First-principles data

* Li2ScCuAl4 (P4/mmm): PBE calculated band gap 0.00 eV
* AgPd2S3 (P-3m1): r2SCAN net magnetic moment 0.00 μB per atom
* NiCuSn2 (P63/mmc): r2SCAN volume 18.0 Å³ per atom
* AgCd(NO2)3 (R3): r2SCAN formation energy -0.32 eV per atom
* Rb2GaAlF6 (Fm-3m): a symmetry test for piezoelectricity size of the longitudinal piezoelectric coefficient d along c 0.0 pC/N, largest coupling of a longitudinal thickness vibration 0.0 %, largest longitudinal piezoelectric strain coefficient 0.0 pC/N, largest longitudinal piezoelectric stress coefficient 0.00 C/m², largest transverse coefficient e31,f of a clamped film 0.00 C/m², largest longitudinal piezoelectric voltage coefficient 0 mV m/N
* RuPo2 (Pa-3): r2SCAN density 11.51 g/cm³, energy above competing phases 15 meV/atom, cohesive energy 3.59 eV/atom
* ScSn5 (Cmcm), wavelength: 633, thickness: 10: PBEsol yellowness b* 3, chroma C* 3, share of sunlight that a flat surface absorbs 21 %, transmittance of daylight through a film 10 nm thick 18 %, width of the hyperbolic range of photon energy 0.00 eV, contrast of the reflectance between polarisations at 633 nm 1 points
* hexagonal LiZnSb: HSE06 calculated band gap 1.01 eV
* KEuS2 (R-3m): time-dependent LDA main peak of electron energy loss by TDDFT 13.0 eV
* La2PI (R-3m): r2SCAN formation energy -1.68 eV per atom
* Zr4CoP (P4/mcc): r2SCAN+rVV10 volume 18.4 Å³ per atom
* Li2AgIn (F-43m): r2SCAN logarithmic mean energy of the phonons that couple in r2SCAN 12.1 meV, London penetration depth without defects in r2SCAN 31 nm, coherence length without defects in r2SCAN 4668 nm, product of λ and the phonons' mean square energy in r2SCAN 173 meV², thermodynamic critical field at 0 K 2 mT
* BaCdPb (P63/mmc): r2SCAN+rVV10 density 7.29 g/cm³, energy above competing phases 30 meV/atom, cohesive energy 2.81 eV/atom, states at Fermi level 0.07 per eV per atom
* Ti3Ir2PdGa3 (P-62m): r2SCAN resistivity at 300 K of a square wire 8 nm wide in r2SCAN 147.2 μΩ cm
* GaSiP (Imm2): r2SCAN, on the structure from HSE06, of the electrons alone, at long wavelengths refractive index in r2SCAN 3.276, birefringence in r2SCAN 0.122
* Yb3Ag11 (Amm2): r2SCAN density 10.28 g/cm³, cohesive energy 2.88 eV/atom, states at Fermi level 0.596 per eV per atom